When Tl2Rh5O10 (P2_1/m) is calculated with r²SCAN, the volume is 15.2 Å³/atom.
We ran LDA on Ta3Ir4Zn (P2/m) and found that its volume is 15.0 Å³/atom.
We ran r2SCAN+rVV10 on LiSnP (R3m) and found that its computed band gap is 0.64 eV.
We ran r2SCAN+rVV10 on orthorhombic Ag2SO4 (001) and found that its surface energy is 0.55 J/m2.